First-principles data

HSE06 gives the (11-20) facet of ordered Sc0.5Ga0.5N in P3m1 (t_film = 6.7 Å) an electron affinity (EA) of 2.1 eV. RPBE predicts that SiGeO4 in P21/c has a computed E_gap of 1.9 eV. PBE gives the (110) facet of Li2RhGa in F-43m (t_film = 6.3 Å) (remark: doubtful: it includes the strain energy of another functional's geometry) a surface energy γ of 1.0 J m-2. PBE gives a neutral O vacancy (site 8 of 8) in TaNbV2O10 in Pm (28-atom cell) a maximum local spin moment of 1.093 μB. PET-MAD-S 1.6 (machine-learned potential) gives K3Mg2CdF9 in P-3m1 a compression modulus of 73 GPa. PBE gives Va_{C}^0 (site 3 of 4) in GeSi4C4Sn in P3m1 (30-atom simulation cell) a density of states N(E) averaged over approximately EF ± 0.4 eV of 0.171 states/eV per atom. PBEsol gives the (010) facet of ScCu2InO4 in C2/m (t_film = 6.5 Å) an ionization potential of 4.7 eV. r2SCAN predicts that the (110) surface of Pt2CdZn in P4/mmm (6.1 Å film) has a density of states N(E) averaged over approximately EF ± 0.2 eV of 0.281 states/eV per atom. In the lab, Au (Fm-3m) shows a density of 19.3 g/cm³ (pure). LDA gives dhcp Au a lattice constant a of 2.841 Å, a unit cell dimension c of 9.490 Å, a mass density of 19.72 g/cm3, a mean distance to the closest neighbouring atom of 2.841 Å and an average distance from Au to its 12 nearest neighbors of 2.863 Å. r2SCAN predicts that Va_{Ge}^0 (next to 4 Si) in SnSi2Ge3 in P3m1 (24-atom simulation cell, with respect to the elemental phases) (remark: doubtful: it includes the strain energy of another functional's geometry) has a defect formation enthalpy ΔHf of 2.9 eV. PBE predicts that the (0001) surface of Rb3Bi in P63/mmc (11.6 Å film) has a mean distance to the closest neighbouring atom of 3.837 Å, a distance between the top and bottom atomic planes of the slab of 9.669 Å and a minimum interatomic distance of 3.775 Å. PBEsol gives Bi_{Sn} in chalcopyrite ZnSnP2 in I-42d (1/8 substitution) a substitution energy E_sub of 1.4 eV. WC predicts that the (110) facet of TiNbCu4 in Amm2 (t_film = 5.7 Å) has a density of states N(E) averaged over approximately EF ± 0.2 eV of 0.727 states/eV per atom. PW91 predicts that the (100) surface of In2GaAs3 in Imm2 (8.4 Å film) has a computed E_gap of 1.0 eV. LDA gives Au substituting for Cu (next to 8 Al and 3 Co) in CoNiCu2Al6 in P3m1 (1 in 6) (remark: doubtful: it includes the strain energy of another functional's geometry) a substitution energy E_sub of -0.3 eV. PBEsol gives Va_{Al}^0 in TiNbRu4Al2 in R-3m (32-atom simulation cell, with respect to the elemental phases) a defect formation enthalpy ΔHf of 5.3 eV. PBE predicts that HfPdSi in Pnma (remark: doubtful: it includes the strain energy of another functional's geometry) has a ΔEf of -0.9 eV atom⁻¹. MACE-MPA-0 (machine-learned potential) predicts that Li2FeCoO4 in C2/m has a Voigt–Reuss–Hill shear modulus of 53.61 GPa and an aggregate Young's modulus Y (VRH) of 136.3 GPa. RPBE predicts that the (010) facet of CoNiSi2 in Pmn2_1 (t_film = 15.5 Å) has a work function Φ of 4.6 eV. PET-MAD-S 1.6 (machine-learned potential) gives HfNbC2 in P-6m2 a stiffness matrix element C44 of 130.4 GPa, a νH of 0.264, a vL (polycrystal) of 6.211 km s⁻¹, a shear sound speed (polycrystalline) of 3.516 km s⁻¹ and an elastic Debye temperature θD of 510.0 K. RPBE gives the (111) facet of Cu3Au-type Pt3Mn (t_film = 11.3 Å) a work function Φ of 5.0 eV. PET-OMat-S (machine-learned potential) gives the (111) facet of C in Fd-3m (H-capped slab of thickness 6.2 Å) a surface formation energy with respect to the bulk and H2 molecules of -1.006 J m-2. PET-MAD-S 1.6+D3(BJ) (machine-learned potential) predicts that ordered Ba0.75Sr0.25F2 in Pm-3m has a ΔEf of -4.3 eV atom⁻¹. r2SCAN predicts that Al2Rh in P4/mmm has a lattice constant a of 4.239 Å and a unit cell dimension c of 2.784 Å.